- methyl-functionalized amorphous SiO2 (model of SiOCH) with 2.8 Si-CH3/nm² and 1.4 OH/nm², reaction Si(nBu)(OH)3 → C4H11O3Si* + H* (by O-H scission, opening one of the surface's Si-O bonds; Si(nBu)(OH)3 = butyltrihydroxysilane), slab cell with a surface area of 1.45 nm²: ωB97M-V//r2SCAN+rVV10 (remark: not checked against measurements; one patch of a glass that a learned potential made; the slab may have a lower form) energy change of reaction from isolated reactants to adsorbed products -1.56 eV
- the reaction CCHCHCO* → CHCHC* + CO* on Ru(0001): RPBE//rev-vdW-DF2 (remark: the saddle is mainly another motion than the bond's breaking) forward activation barrier from the adsorbed reactant 0.60 eV
- (001)-oriented anatase TiO2 after surface hydroxylation (4.7 × 10¹⁴ terminal OH groups/cm²), O atom (in ClMoO2; bonded to Mo, and to Ti of the surface) of the adsorbed product of the step O-H* + MoO2Cl2 → O-MoO2Cl* + HCl, 0.78 nm⁻² coverage: HSE06 ΔSCF on r2SCAN+rVV10 geometries (remark: its lab check passed, but had no case like this; the real surface's full reconstruction is left out; the product may have lower forms) O 1s XPS peak position on a binding-energy scale zeroed at the adsorbate-free surface's vacuum level and calibrated with one measured line 536.27 eV, O 1s binding energy shift relative to the substrate peak 0.52 eV
- the reaction cyclo[C(CH3)N(CH3)SiHN(CH3)]* → cyclo[C(CH3)N(CH3)SiN(CH3)]* + H* on Ir(111): RPBE//rev-vdW-DF2 (remark: not checked against measurements) reaction energy at infinite separation of the adsorbed species 0.31 eV
- gaseous SiH2(OH2): PBE0-D3(BJ) magnitude of the dipole moment 4.26 D, ε_HOMO -5.73 eV, calculated HOMO–LUMO gap 4.31 eV, zero point energy 104.1 kJ/mol, standard entropy S° at 298 K 276 J/(mol K), strongest infrared absorption peak, harmonic wavenumber 1985 1/cm
- gaseous FeI2(CO)4, name: tetracarbonyldiiodoiron: ωB97X-D3(BJ) ZPE 0.993 eV
- the gas-phase dissociation MoF2Cl → MoF2 + Cl: B2GP-PLYP-D3(BJ)//ωB97X-D3(BJ) (remark: not checked against measurements) ΔE_diss(0 K) 4.16 eV
- dipalladium silicide in P-62m, diffusion of interstitial hydrogen, highest-energy TS for 3D migration, H coordination: 2 Pd + 1 Si: DFT (r2SCAN) lower local-mode energy ħω_⊥ of hydrogen transverse to the path (frozen host) 116 meV, energy ħω of the higher of the two H modes transverse to the diffusion path (frozen lattice) 158 meV
- TaSi2 in P6222, Mg on Si's site, rich limits set by the pure elements or spontaneous vacancies, ignoring other compounds: PBEsol on r2SCAN geometries (remark: not checked against measurements) solution energy of Mg under Ta-rich conditions, relative to bulk Mg 0.63 eV, solution energy of Mg under Si-rich conditions, relative to bulk Mg 1.50 eV
- wurtzite GaN, (0001) film at -3% biaxial strain: DFT-PBEsol (remark: not checked against measurements) cell length a 3.087 Å, c 5.262 Å
- clean monoclinic HfO2(-111) slab, surface Hf atom (bonded to 6 O, and to P of the adsorbate; 1.1 Å below the adsorbate-free surface's top heavy atom) beside intact adsorbed PH3, 0.76 nm⁻² coverage: PBEsol ΔSCF on r2SCAN+rVV10 geometries (remark: its lab check passed, but had no case like this; less sure for a transition metal in a compound) Hf 4f7/2 binding energy shift relative to the substrate peak 0.19 eV
- metal–ferroelectric–metal stack (P4mm BaTiO3 (001) film, TiC (001) electrodes, short-circuited), 16 cation planes thick, ending in TiO2 below and BaO above, rock-salt TiC strained to fit the film, abrupt single-domain model, polarized away from the top interface, at the interface that the polarization points toward: r2SCAN+rVV10 (remark: not checked against measurements; the electrode is strained by up to 8.2%) areal density of Ti(film)–Ti(electrode) contacts 25.4 per nm², d_min(film Ti–electrode Ti) 2.89 Å, average Ti(film)–Ti(electrode) contact distance 2.90 Å
- clean (111) facet of Cu2O, ordered monolayer of the phosphonic acid C12H11O3P (R-PO(OH)2 → RPO3H* + H*, R = biphenyl-4-yl, H* on a surface anion), Γ = 4.84 molecules nm⁻², 3/cell: r2SCAN+rVV10 on rev-vdW-DF2 geometries (remark: not checked against measurements; a non-stoichiometric surface may be more stable; not every molecule is bonded to the surface; protons moved, so the layer isn't quite the equation's product; includes a rearrangement of the surface) monolayer formation energy per molecule from the uncoated substrate and the vapor (negative values favorable) -2.82 eV
- gas-phase ion-pair formation e⁻ + AlCl(OiPr) → AlCl⁻ + OiPr⁺ (rearranged) + e⁻: CCSD(T)//ωB97X-D3(BJ) (remark: not checked against measurements) 0 K thermochemical limit for the reaction 8.44 eV
- amorphous In-Ga-Zn oxide (In:Ga:Zn = 4:2:3), O atom (neighbours Ga at 1.83 Å (which has 4 O), Zn at 1.96 Å (4 O), In at 2.10 Å (5 O)), defect-free, quenched sample 6: DFT (r2SCAN) (remark: not checked against measurements; a learned potential made the glass) initial-state O 1s binding energy relative to the average for oxygen in the defect-free film 0.14 eV
- adsorbate-free Si(100) with buckled Si-Si dimers in a p(2×2) arrangement, C atom (bonded to H and 2 C, and to Si of the surface) of intact adsorbed RuCp2, 0.85 nm⁻² coverage: r2SCAN on r2SCAN+rVV10 geometries (remark: partly dissociated, with a bond stretched by over 18%) Bader charge on C in the ground state -0.59 e, final-state partial charge on C from Bader analysis, including the charge of the core hole -1.29 e, number of electrons gained by the adsorbate on core-hole formation from Bader analysis, which overestimates the charge transfer 0.34
- I in place of one Rh atom 3.7 Å below the Rh(100) surface: RPBE on rescaled rev-vdW-DF2 geometries (remark: the same calculation in rev-vdW-DF2 missed its lab check on pure metals) energy to replace one rhodium atom with iodine, referred to gaseous HI less half a molecule of H2 and to solid rhodium 2.75 eV
- electron-induced loss of a singly charged hydrogen cation from gas-phase SnHI2 leaving neutral SnI2 and 2 free electrons: r2SCAN-D4//ωB97X-D3(BJ) (remark: not checked against measurements) 0 K thermochemical limit for the reaction 14.90 eV
- zinc telluride, point defect Zr_{Zn}: r2SCAN+rVV10 with HSE06 band edges highest stable charge state 2 e, q_min (lowest stable charge state) -1 e
- the gas-phase dissociative ionization e⁻ + NbO(NH2)3 → NbO(NH2)2⁺ + NH2 + 2 e⁻: ωB97M-V//ωB97X-D3(BJ) (remark: not checked against measurements; a structure keeps a stray imaginary mode) 0 K thermochemical limit for the reaction 11.04 eV
- MoCl4 on B/Mo(110) at an B precoverage of 23.2 atoms/nm², lateral cell area: 1.12 nm²: rev-vdW-DF2 (remark: an adsorbed state may be short-lived) net Bader charge of the adsorbate -0.50 e, adsorption-induced work function change 0.43 eV, highest adsorbate normal-mode frequency (harmonic approximation) 355 1/cm
- Nb single atom on suspended monolayer h-BN with a single V_N defect: HSE06+rVV10 on r2SCAN+rVV10 geometries (remark: the same calculation in r2SCAN+rVV10 missed its lab check; a lower state that displaces an atom of the sheet isn't counted) E_bind at the most favourable binding site, free-atom reference, positive when bound 4.00 eV, lowest-energy-site energy with respect to an adatom on the pristine monolayer -3.08 eV
- gas-phase reaction SiCl(NMe2)3 → SiCl(NMe2)2 + NMe2: PBE0-D3(BJ) length of the Si-N bond to the dissociating ligand before dissociation 1.703 Å, total Mayer-Wiberg bond order to the leaving ligand 0.84, relaxed force constant of the breaking bond 432 N/m, Bader charge of the leaving ligand in the reactant -0.77 e, De (frozen fragment geometries) 410 kJ/mol
- the gas-phase dissociation Ti(OtBu)3 → Ti(OtBu)2 + OtBu: ωB97M-V//ωB97X-D3(BJ) (remark: not checked against measurements) ΔE_diss(0 K) 4.72 eV
- gas-phase reaction HfI4 + SiH(NH2)3 → HfHI3 + SiI(NH2)3, second reactant: a molecular model of a hydride on nitride; surface modeled: silicon nitride: transition-state theory with Eckart tunneling on ωB97M-V//ωB97X-D3(BJ) (remark: not checked against measurements; in ωB97M-V at 300 °C it's limited by the products' separation, so only an upper bound; another of the model's groups binds in the highest saddle, which may lie too low; overstated, as the saddle lies below the reactants) log10 k at 100 °C (high-pressure limit, k in cm³ molecule⁻¹ s⁻¹) -20.7, log10 k at 200 °C (high-pressure limit, k in cm³ molecule⁻¹ s⁻¹) -17.9, log10 k at 300 °C (high-pressure limit, k in cm³ molecule⁻¹ s⁻¹) -16.3, log10 k at 400 °C (high-pressure limit, k in cm³ molecule⁻¹ s⁻¹) -15.7
- non-crystalline Ga-Zn oxide of metal composition Ga:Zn = 1:5, Ga atom (neighbours O at 1.82, 1.84 and 1.88 Å; H at 1.64 Å; nearest metal Zn at 2.97 Å; 1.64 Å from the defect) at an O vacancy holding one H (charge +1; as H on metal; the missing O was bonded to 1 Ga and 2 Zn; nearest metals Ga at 1.9 Å, Zn at 2.0 Å, Zn at 2.6 Å, Zn at 2.8 Å and Zn at 2.9 Å): LAK on r2SCAN geometries (remark: such values missed their lab check; a learned potential made the glass; includes a lasting rearrangement of the glass) ⁷¹Ga C_Q 9.6 MHz, asymmetry parameter η of the electric field gradient tensor 0.38
- clean (111) facet of Cu, reaction MoCl5 → MoCl4* + Cl* at a full inhibitor layer of 3-hexyne (bound by hexyne → C6H9* + ½ H2; 2.7 per nm²), slab cell with a surface area of 1.48 nm²: r2SCAN+rVV10 (remark: not checked against measurements; the inhibitors move aside, over an unknown barrier) energy change of reaction from isolated reactants to adsorbed products -2.23 eV
- two-atom system of uncharged Na and Rb in free space, lowest-energy spin-unrestricted solution found: scalar-relativistic LDA (remark: unlike r2SCAN's) net unpaired electron count at an internuclear distance of 0.8 Å 0.00
- reaction Co(iPr-dad)2* → Co(iPr-dad)* + iPr-dad* on Si-terminated CoSi2(111), iPr-dad: 1,4-diisopropyl-1,4-diazabutadiene: RPBE//rev-vdW-DF2 (remark: this method puts whole depositions too far uphill) reaction energy at infinite separation of the adsorbed species -2.01 eV
- SiHF* dissociation to SiH* + F* at the (110) surface of tungsten: optB88-vdW//rev-vdW-DF2 (remark: the same calculation in rev-vdW-DF2 missed its lab check) forward activation barrier from the adsorbed reactant 0.76 eV
- gas-phase reaction GeF2(OH)2 → GeF2(OH) + OH: r2SCAN-D4//PBE0-D3(BJ) (remark: not checked against measurements) enthalpy of bond dissociation at 298 K 415.3 kJ/mol
- wurtzite AlN co-doped with Zn (8.33% of cation sites) and Zr (8.33% of cation sites), (0001) thin film under -3% biaxial strain, one quasirandom Al40Zn4Zr4N48 supercell: DFT-PBEsol (remark: not checked against measurements) basal-plane static dielectric constant at fixed strain 9.12, κ33 (static, fixed strain) 11.62